r²SCAN+rVV10 run on hydroxylated α-Al2O3(0001), with 15.3 bridging OH per nm², reaction CoCp(CO)2 → Co(C5H5)(CO)* + CO (neutral ligand's displacement), 1.37 nm² cell (remark: a structure isn't fully relaxed; its electronic state is in doubt) finished: zero-point vibrational contribution to the activation energy out of the adsorbed precursor state = -0.12 eV, change in the transition-state energy on including ZPE, versus separated reactants = -0.09 eV
HSE06 on r²SCAN geometries run on In-Ga-Zn oxide (amorphous, 3:2:1 metal atomic ratio), O atom (bonded to 1 In, 1 Ga and 2 Zn; 3.01 Å from the defect) at interstitial H (charge -1; as a hydroxyl; nearest metals Ga at 2.4 Å, Ga at 2.5 Å, In at 2.6 Å, In at 2.9 Å and Ga at 3.3 Å) (remark: such values missed their lab check; a learned potential made the glass; metals trap two of the electrons, and in HSE06 such forms are almost never as stable as charge +1) finished: ¹⁷O quadrupole coupling C_Q (eQV_zz/h) = -2.44 MHz
PBEsol ΔSCF on r²SCAN+rVV10 geometries run on bare TiN(100) surface, surface Ti atom (bonded to 5 N, and to Ga of the adsorbate; 0.1 Å below the adsorbate-free surface's top heavy atom) beside the adsorbed product of the step GaEt3 → GaEt2* + Et*, at a coverage of 0.86/nm² (remark: its lab check passed, but had no case like this; the product may have lower forms) finished: Ti 2p3/2 binding energy shift relative to the substrate peak = -0.18 eV
r²SCAN ΔSCF run on diamond-cubic Ge (space group Fd-3m), In on Ge's site next to Sb on Ge's site, at the measured lattice, charge 0, atom: Sb with 3 Ge at 2.60 Å and 1 In at 2.74 Å, part of the defect (remark: such values missed their lab check, which had only other elements; one k-point can split like atoms by about 0.3 eV) finished: initial-state term of ΔE_B(Sb 3d) (reference: Sb on the Ge site, defect charge +1) = -0.57 eV
LDA on r²SCAN+rVV10 geometries run on free-standing Hf0.5Zr0.5O2 slab (parent phase: tetragonal P42/nmc, orientation: (001), cation layers: 4), planes indexed in a 3.6 × 3.6 × 5.2 Å lattice, alternating hafnium and zirconium planes, 2 F replacing oxygen at each of 2 site(s) per 26 Å² per face (remark: not checked against measurements; the film left that phase as it relaxed, and what it became depends on the search; the bare film is only metastable) finished: reaction energy relative to the bare film per O replaced by 2 F, consuming HF and releasing H2O (negative if favorable) = -2.541 eV
optB86b-vdW on r²SCAN geometries run on NiSi2 (space group Fm-3m, no. 225), vacancy-assisted Y migration, Ni-site species + V_Ni pair, chemical-potential range cut off by elemental precipitation or spontaneous vacancies, stability against other compounds not imposed (remark: the same calculation in r2SCAN missed its lab check; diffusion in real samples may be far faster) finished: activation energy of diffusion with equilibrium vacancies, Ni-rich = 2.71 eV, activation energy of diffusion with equilibrium vacancies, Si-rich = 1.73 eV
PBE0-D3(BJ) on r²SCAN+rVV10 geometries run on amorphous phase of ZnSnO3, reaction Sn-O + H2 → Sn-H + H-O of one molecule with one Sn-O bond, single representative site, r(Sn–O) = 2.18 Å, 6 O on the attacked Sn, 1 Zn + 2 Sn on the leaving O, angles to the bond 96°/118° (remark: a learned potential made the glass) finished: computed electronic gap of the cell at k = 0 before the gas molecule enters = 3.16 eV
harmonic transition-state theory on RPBE//rev-vdW-DF2 run on decomposition of surface-bound CH3I to surface-bound CH3 and iodine adatom on Pt(111) finished: log10(k_f/s⁻¹) at 200 °C = 4.2, log10(k_f/s⁻¹) at 300 °C = 5.7, log10(k_f/s⁻¹) at 400 °C = 6.8, log10 of the reverse rate coefficient in s⁻¹ per surface site at 300 °C, for unit coverages of the reacting species = -3.0, log10 of the fraction of gas-phase collisions with the surface that lead to reaction at 300 °C = -7.8
r²SCAN run on amorphous Ga2O3, Ga atom (bonded to 5 O; 3.24 Å from the defect) at interstitial H (charge +1; as a hydroxyl; nearest metals Ga at 2.4 Å, Ga at 2.5 Å, Ga at 2.5 Å, Ga at 2.6 Å and Ga at 3.0 Å) (remark: such values missed their lab check; a learned potential made the glass) finished: ⁷¹Ga quadrupole coupling constant (C_Q) = 15.8 MHz, η (EFG) = 0.42
LAK on r²SCAN geometries run on amorphous In-Zn-O with In:Zn = 1:5, Zn atom (bonded to 5 O at 1.96 to 2.22 Å), undefected host, quenched structure no. 3 (remark: such values missed their lab check; a learned potential made the glass) finished: nuclear quadrupole coupling constant C_Q of ⁶⁷Zn = -23.1 MHz
ωB97M-V/C-PCM//B3LYP-D4 run on the aqueous cleavage of the Si-Si bond of Si(SiH3)3-SiH3 (a cluster model of silicon) by NH2O⁻, 3 further explicit waters, etchant at 1 mol/L, associative path (remark: this method missed its lab check) finished: ΔG‡ at 25 °C (maximum rise in G from the reactants or any prior minimum) = 81.9 kJ mol⁻¹, log10 of the pseudo-first-order Eyring rate constant per bond in s⁻¹ at 25 °C and 1 mol/L etchant = -1.6
RPBE//r²SCAN+rVV10 run on F/H-terminated GaN(10-10) (one F per surface Ga, one H per surface N), etch step *GaF + HF(g) → *GaF-F + H (on 1 N) (HF splitting its H-F bond), 0.99 nm² surface cell (remark: not checked against measurements) finished: E_ads = E(surface + reactant) − E(surface) − E(reactant) = -0.19 eV, reaction energy ΔE_r (product relative to isolated reactants) = 0.84 eV
r²SCAN on r²SCAN+rVV10 geometries run on porous methylated silica glass (SiCOH) containing two CH3 groups per three Si (modeled by Si27C18O45H54), reaction Si-O + CH3OH → Si-OCH3 + H-O of one molecule with one Si-O bond, for one 1.64 Å Si–O bond selected for low transition-state energy, attacked Si coordinated by 3 O and 1 C, leaving O by 2 Si, Si–O–Si angle 128° (remark: the same calculation in r2SCAN+rVV10 missed its lab check on reaction energies; the glass is a bond-switching model) finished: energy of the product minus that of the free molecule plus the empty glass = -0.19 eV
LAK on r²SCAN geometries run on R3m InGaZnO4 with Hf substituted for 4% of the Zn atoms (4.9×10²⁰ cm⁻³), crystal with separate Ga and Zn layers, neutral dopants in a periodic supercell, undoped r2SCAN lattice parameters, without SOC (remark: the same calculation in HSE06 missed its lab check) finished: computed ΔE_g on doping (host-like band edges) = 0.002 eV
harmonic transition-state theory on optB88-vdW//rev-vdW-DF2 run on decomposition of surface-bound IrF6 to surface-bound IrF5 and F on Ir(211) with 6.4 coadsorbed CH3 per nm², surface cell area 1.09 nm² (remark: the same calculation in rev-vdW-DF2 missed its lab check on clean surfaces' barriers; may be too fast, as any rise to the separated fragments isn't counted) finished: log10(k_f/s⁻¹) at 200 °C = 9.1, log10(k_f/s⁻¹) at 300 °C = 9.7, log10(k_f/s⁻¹) at 400 °C = 10.2, log10(reaction probability per collision from the gas) at 300 °C, site blocking by the layer ignored = 0.0
r²SCAN+rVV10//rev-vdW-DF2 run on net deposition reaction HfCl4 (g) + 6 SiH2I2 (g) -> HfSi (s) + 3 SiI4 (g) + 2 SiCl2 (g) + 6 H2 (g) (remark: this method missed its lab check, putting depositions too far uphill) finished: ΔE_el for the reaction = 4.24 eV, Gibbs reaction energy at 200 °C, all gases at 1 bar each = 2.22 eV, Gibbs reaction energy at 300 °C, all gases at 1 bar each = 1.85 eV, Gibbs reaction energy at 400 °C, all gases at 1 bar each = 1.48 eV